isolated slab with 5 metal-atom layers built from bulk P42/nmc ZrO$_{2}$ in the (101) orientation, indexed with a = 3.6 Å, b = 3.6 Å, c = 5.2 Å, O adatoms in a peroxo configuration, 4 per 45 Å² cell on each face; r2SCAN+rVV10 (remark: not checked against measurements); mean bond length of peroxide O bound to 3 cations (at the face with the lower vacuum level) 2.24 Å; mean Bader charge of peroxide O bound to 3 cations (at the face with the lower vacuum level) -0.72 e